{"formula": "NbWTi2O8(001) surface", "sg": "Immm", "case": "d_slab = 6.8 Å", "xc": "PBEsol", "WF [eV]": 4.71}
{"formula": "TaSe2", "case": "point defect Cl_Se in a sheet, dopant: Cl, 12.5%", "xc": "PBEsol", "remark": "doubtful", "WF [eV]": 5.30}
{"formula": "ordered PbS0.5Se0.5(11-20) surface", "sg": "R-3m", "case": "d_slab = 6.5 Å", "xc": "HSE03", "remark": "doubtful: the step to a band edge, which was taken from another method's bands, may not hold here", "WF [eV]": 4.50}
{"formula": "MoReS3Se", "sg": "Pm", "case": "2D sheet, layer count 3", "xc": "r2SCAN+rVV10", "remark": "doubtful", "WF [eV]": 4.31}
{"formula": "SnCuO2", "sg": "P4mm", "case": "2D sheet, layer count 4", "xc": "vdW-DF-cx", "remark": "doubtful", "WF [eV]": 5.16}
{"formula": "ScSe", "case": "(001)-oriented film, around 8 angstroms thick, outermost scandium swapped out for lead", "xc": "PBE", "WF [eV]": 3.10}
{"formula": "Ir2P(111) surface", "sg": "Fm-3m", "case": "d_slab = 9.7 Å", "xc": "PBE", "WF [eV]": 4.95}
{"formula": "OsSb2", "case": "(100)-oriented film, around 9 angstroms thick, outermost antimony swapped out for arsenic", "xc": "HSEsol", "remark": "doubtful: this k-mesh is coarse for a metal", "WF [eV]": 5.10}
{"formula": "RuNiGe2(100) surface", "sg": "P21", "case": "d_slab = 14.3 Å", "xc": "PBE", "WF [eV]": 4.40}
{"formula": "Pd4Co2Si3(010) surface", "sg": "Amm2", "case": "d_slab = 20.6 Å", "xc": "r2SCAN", "remark": "doubtful", "WF [eV]": 4.73}
{"formula": "TaSi2(001) surface", "sg": "I4/mmm", "case": "d_slab = 8.2 Å", "xc": "PBE", "WF [eV]": 4.22, "observed": "TaSi2 (P6222): work function 4.71 eV (298 K)"}
{"formula": "hcp Fe", "sg": "P63/mmc", "case": "(0001) surface, 21.1 Å film", "xc": "PBEsol", "remark": "doubtful", "WF [eV]": 5.29, "observed": "Fe (Im-3m): work function 4.5 eV (approximate value)"}
{"formula": "InSbTe3", "sg": "C2/m", "case": "2D sheet, layer count 2", "xc": "r2SCAN+D3(BJ)", "WF [eV]": 5.03}
{"formula": "HfNi3", "sg": "P63/mmc", "case": "(0001) surface, 12.9 Å film", "xc": "RPBE", "WF [eV]": 4.52}
{"formula": "YB6(111) surface", "sg": "Pm-3m", "case": "d_slab = 11.8 Å", "xc": "optB88-vdW", "WF [eV]": 4.53, "observed": "YB6 (Pm-3m): work function 2.22 eV (thermionic emission)"}
{"formula": "auricupride (AuCu3)", "case": "(111) slab, d_slab = 4.3 Å", "xc": "PBEsol", "WF [eV]": 5.11}
{"formula": "ordered Sn0.5Ge0.5Te(110) surface", "sg": "P4/mmm", "case": "d_slab = 9.2 Å", "xc": "r2SCAN", "remark": "doubtful", "WF [eV]": 3.99}
{"formula": "MoAl5", "sg": "P6322", "case": "(10-10) surface, 12.8 Å film", "xc": "PBEsol", "WF [eV]": 4.11}
{"formula": "Au", "sg": "Im-3m", "case": "(110) surface, 4.7 Å film", "xc": "PW91", "WF [eV]": 5.33, "observed": "Au (fcc, Fm-3m): work function 5.2 eV (single crystal, (110) face)"}
{"formula": "ordered ZrSSe0.5Te0.5", "case": "point defect V_S× (site 2 of 2) in a sheet, simulation box of 36 atoms", "xc": "BLYP", "WF [eV]": 4.47}
{"formula": "LaGeSn(100) surface", "sg": "I-4m2", "case": "d_slab = 6.5 Å", "xc": "r2SCAN", "WF [eV]": 3.18}
{"formula": "rock-salt ZnO(110) surface", "sg": "Fm-3m", "case": "d_slab = 9.2 Å", "xc": "PW91", "WF [eV]": 5.27, "observed": "ZnO (wurtzite, P63mc): work function 4.5 eV (nominal, varies with doping and surface)"}
{"formula": "VS2", "sg": "P-3m1", "case": "2D sheet, layer count 3", "xc": "PBE+D3(BJ)", "WF [eV]": 5.50}
{"formula": "Nb3CN2(010) surface", "sg": "Immm", "case": "d_slab = 4.4 Å", "xc": "optB88-vdW", "WF [eV]": 3.54}